| crystal | space group | case | functional | remark | energy relative to the Pm ordering with 44% unlike pairs [meV per atom] |
|---|---|---|---|---|---|
| ordered Ga₀.₅Al₀.₅P | Pmm2 | - | GGA-PBE | doubtful: it includes the strain energy of another functional's geometry | 0.609 |
| Ge₄SSe₂Te | Pm | Pm-type order, 67% pairs of dissimilar atoms | MACE-MPA-0 (machine-learned potential) | doubtful: it includes the strain energy of another functional's geometry | 2.621 |
| ordered InP₀.₅As₀.₅ | Pm | - | GFN1-xTB (tight binding) | - | -5.684 |